Q: What does optB88-vdW//rev-vdW-DF2 give for the reaction Co(tmeda)(C2H5)Cl* → Co(tmeda)(C2H4)Cl* + H* on Al/Co-terminated CoAl(110) (tmeda: tetramethylethylenediamine) (remark: this method puts whole depositions too far uphill; the program warned about an electronic state; a pose with a barely broken bond is lower)?
A: The reaction energy at infinite separation of the adsorbed species is -1.07 eV.

Q: What does HSE06-D3(BJ)//r2SCAN+rVV10 give for the reaction O-H* + Ru(tmm)(CO)3 → O-Ru(CO)3(tmm·H)* (Ru(tmm)(CO)3 = tricarbonyl(trimethylenemethane)ruthenium) at a full inhibitor layer of trimethoxy(propyl)silane (bound by Si(nPr)(OMe)3 + H* → SiC5H13O2* + CH4O; 2.3 per nm²), less one molecule per cell, on hydroxylated m-ZrO₂(1̄11), bridging OH coverage 4.5 nm⁻² (1.33 nm² cell) (remark: not checked against measurements)?
A: The reaction energy to the adsorbed products, relative to the separated reactants is -0.34 eV.

Task: estimate the RPBE//rev-vdW-DF2 result for the reaction MeCpH* → (MeCp)* + H* on Rh(111) (MeCpH: 1-methylcyclopentadiene) (remark: not checked against measurements).
Answer: reaction energy at infinite separation of the adsorbed species -0.51 eV

Task: estimate the rev-vdW-DF2//r2SCAN+rVV10 result for the reaction N-H* + MoOCl4 → N-MoOCl3* + HCl on AlN(0001) with 3/4 ML NH₂ and 1/4 ML NH₃ on the top-layer Al atoms (1.00 nm² cell) (remark: not checked against measurements; other bonds change too; the adsorbed by-product has given its proton to another atom; the polar slab has an unscreened field).
Answer: reaction energy to the adsorbed products, relative to the separated reactants -1.00 eV and product desorption energy 0.47 eV